When Al transport along the (11-22)/[1-100] symmetric tilt grain boundary in hexagonal close-packed Ru is calculated with RPBE (remark: the same calculation in r2SCAN missed its lab check), the energy of the substitutional Al above the most stable state of Al there is 0.00 eV and the energy of the pair of substitutional Al and a vacancy on Ru sites above the most stable state of Al there is 2.01 eV.